First-principles data

r2SCAN gives tetragonal Cu1 Ga2 Ni1 Rh4 in P4/mmm, #123 an E_form of -0.41 eV per atom. r2SCAN+rVV10 predicts that C16H14CaO8 in C2/c has an E_form of -0.58 eV per atom. r2SCAN gives monoclinic Ge4 Pd2 Y3 in C2/m, #12 an E_form of -0.93 eV per atom. r2SCAN gives V3AsSe3 in P63/m an E_form of -0.87 eV per atom. r2SCAN+rVV10 gives orthorhombic Ag2 Ba1 S2 Si1 Te2 in Fmm2, #42 an E_form of -0.81 eV per atom. r2SCAN predicts that Sr2Ir3Sn5 in Ibam has an E_form of -0.52 eV per atom. r2SCAN predicts that orthorhombic Al1 Ta3 in Cmcm, #63 has an E_form of -0.19 eV per atom. As measured, Al1 Ta3 (phase not stated) has a formation enthalpy of -37.2 kJ/mol (298 K, Knudsen effusion mass spectrometry). r2SCAN+rVV10 gives KMnPSe5 in C2/m an E_form of -0.62 eV per atom. r2SCAN gives hexagonal Al3 Fe1 Hf2 in P63/mmc, #194 an E_form of -0.47 eV per atom. r2SCAN+rVV10 predicts that rhombohedral Hf1 Na3 Se8 Y3 in R-3m, #166 has an E_form of -1.89 eV per atom. r2SCAN gives monoclinic Ag3 O8 P2 Rh1 in C2/m, #12 an E_form of -1.44 eV per atom. r2SCAN gives tetragonal Ba1 Ga1 Rh1 Zn2 in P4/mmm, #123 an E_form of -0.49 eV per atom. r2SCAN gives monoclinic Eu2 F8 K1 in C2/m, #12 an E_form of -3.47 eV per atom. r2SCAN predicts that monoclinic Se8 Sn1 V4 in C2/m, #12 has an E_form of -0.84 eV per atom. r2SCAN+rVV10 gives monoclinic Ba1 Br8 Tc1 Tl2 in P2/m, #10 an E_form of -1.13 eV per atom. r2SCAN gives Li2CaNpS4 in I-4m2 an E_form of -1.89 eV per atom.